Calculated properties

diffusion Monte Carlo on cohesion (with LDA's fixed nodes) predicts that Sr<sub>5</sub>(BO<sub>3</sub>)<sub>3</sub>Br [No. 20] has an E<sub>coh</sub> (DMC) of 5.97 eV/atom.
DFT-r2SCAN predicts that Mo<sub>3</sub>Mn<sub>3</sub>C [No. 227] has a computed E<sub>gap</sub> of 0.0 eV.
DFT-r2SCAN predicts that the (110) surface of TiAs12O20 [I23] (remark: perhaps lowered by a distortion) has a surface energy σ of 0.0 J m-2.
DFT-r2SCAN predicts that Y<sub>3</sub>N<sub>2</sub> [No. 166] (remark: the magnetic order is undecided) has a net magnetic moment μ of 0.0 μB/atom.
DFT-r2SCAN gives Sr2La2Cr3MoO12 [C2/m] a V/N of 12 Å³ per atom.
AFQMC on cohesion (with the RPA's size correction) predicts that AgZn2BO4 [I-42m] has an E<sub>coh</sub> (AFQMC) of 4.52 eV/atom and a fraction of the cohesive energy due to electron correlation of 37.5 %.
DFT-r2SCAN gives Cu<sub>2</sub>BeGeS<sub>4</sub> [No. 121] a V/N of 17 Å³ per atom.
DFT-r2SCAN gives MnTi<sub>2</sub>S<sub>6</sub> [No. 12] (remark: the magnetic order is undecided) a net magnetic moment μ of 0.0 μB/atom.